Cr1 Ge1 Ni14 [P4/mmm, No. 123]; r2SCAN + spin-orbit coupling; magnetic anisotropy energy: 0.0084 meV per magnetic atom; magnetic anisotropy field: 0.75 T
ε-silver vanadium oxide; r²SCAN; hole polaron mass: 7.0 m_e
F19 O5 V6 [P1, No. 1]; r2SCAN+U+rVV10; energy above hull: 27 meV/atom
Sr2MgP2 [Cmc21]; HSE06 + spin-orbit coupling; undoped carriers of each sign (900 K): 3.5e+14 per cm³
Al2 Fe1 Ru1 [I4/mmm, No. 139]; r²SCAN; states at the Fermi level: 0.65 per eV per atom
Fe2RhPd9 [P4/mmm]; r2SCAN + spin-orbit coupling; orbital moments (spins along c, Fe): 0.059 μB; orbital moments (spins along c, Rh): 0.131 μB; orbital moments (spins along a, Fe): 0.067 μB; orbital moments (spins along a, Rh): 0.158 μB
Cr2 K1 O8 Th1 [C2, No. 5]; HSE; sizes of the largest moments within atomic spheres (Cr): 0.77 μB
double perovskite barium indium niobate, O vacancy; r2SCAN with HSE06 band edges (remark: further charges may be stable); zero phonon line (hole capture at charge 0): 3.08 eV; relaxation energy (hole capture at charge 0): 1.28 eV; mean phonon energy (hole capture at charge 0): 45 meV; lower bound on the Huang Rhys factor (hole capture at charge 0): 28.1; classical barrier to nonradiative capture (hole capture at charge 0): 0.64 eV; emission peak if radiative (hole capture at charge 0): 1.80 eV
Ga2 Ir4 Sc1 Zn1 [P4/mmm, No. 123], 193Ir Mössbauer spectrum; r²SCAN; quadrupole splitting (Ir): -0.52 mm/s; field gradient Vzz (Ir): -3.33 ×10²¹ V/m²; field gradient's asymmetry (Ir): 0.24
Mg2Si2AsP3 [C2]; r²SCAN; rms displacement at 298 K (Mg, a): 0.117 Å; rms displacement at 298 K (Mg, b): 0.101 Å; rms displacement at 298 K (Mg, c): 0.101 Å; rms displacement at 298 K (Si, a): 0.082 Å; rms displacement at 298 K (Si, b): 0.083 Å; rms displacement at 298 K (Si, c): 0.083 Å
hcp iridium; r²SCAN; least unscreened plasma energy over polarisations: 8.79 eV; lowest plasmon: 7.89 eV
Ga1 Sr2 [Cmcm, No. 63]; r²SCAN; formation energy: -0.32 eV per atom
Ir1 Nb1 Pd1 [Cmcm, No. 63], 193Ir Mössbauer spectrum; r²SCAN; quadrupole splitting (Ir): 3.58 mm/s; field gradient Vzz (Ir): 23.2 ×10²¹ V/m²; field gradient's asymmetry (Ir): 0.07
Zn3InGaO6 [R3m], Mg on Ga's site, in the growth that favours it most; r2SCAN with HSE06 band edges; formation energy with Fermi level in mid gap: 0.60 eV
Ag5 Ir1 Sc6 [Immm, No. 71]; r²SCAN; field gradient Vzz (Ir): -6.12 ×10²¹ V/m²; field gradient's asymmetry (Ir): 0.21; quadrupole coupling size (Ir): 121 MHz; highest NQR line (Ir): 60.8 MHz
Au2 Gd2 In3 Ir1 Y1 [Amm2, No. 38]; r²SCAN; field gradient Vzz (Ir): 14.0 ×10²¹ V/m²; field gradient's asymmetry (Ir): 0.47; quadrupole coupling size (Ir): 275 MHz; highest NQR line (Ir): 143 MHz; field gradient Vzz (Au): 27.9 ×10²¹ V/m²; field gradient's asymmetry (Au): 0.13
MnNiIr2 [P4/mmm], 193Ir Mössbauer spectrum; r²SCAN; quadrupole splitting (Ir): 1.36 mm/s; field gradient Vzz (Ir): 8.80 ×10²¹ V/m²; field gradient's asymmetry (Ir): 0.07
RuGa2 [Fddd], C on Ga's site; DD-RSH-CAM; transition level above valence band (0/-1): 0.00 eV; transition level below conduction band (0/-1): 0.32 eV
Au1 Ge4 Pt2 [R-3m, No. 166], 197Au Mössbauer spectrum; r²SCAN; quadrupole splitting (Au): -2.44 mm/s; field gradient Vzz (Au): -23.0 ×10²¹ V/m²; field gradient's asymmetry (Au): 0.00
Ir1 Ni1 O6 Te1 [P-31c, No. 163], 193Ir Mössbauer spectrum; r²SCAN; quadrupole splitting (Ir): 3.06 mm/s; field gradient Vzz (Ir): 19.9 ×10²¹ V/m²; field gradient's asymmetry (Ir): 0.00
Ag1 Au1 Ca4 Pd2 [R-3m, No. 166], 197Au Mössbauer spectrum; r²SCAN; quadrupole splitting (Au): 0.11 mm/s
Mo4 O16 Rb4 Th1 [C2/c, No. 15], O vacancy, frac. coords [0.18, 0.29, 0.08], Wyckoff symbol 8f; DD-RSH-CAM (remark: further charges may be stable); transition level above valence band (+1/0): 5.01 eV; transition level below conduction band (+1/0): 2.23 eV
Ir1 Pt3 Si4 Sr2 [P-4m2, No. 115]; r²SCAN; field gradient Vzz (Ir): -5.87 ×10²¹ V/m²; field gradient's asymmetry (Ir): 0.00
Mn1 Nb1 P2 [Pnma, No. 62]; r2SCAN + spin-orbit coupling; orbital moments (spins along b, Mn): 0.030 μB; orbital moments (spins along c, Nb): -0.007 μB; orbital moments (spins along c, Mn): 0.024 μB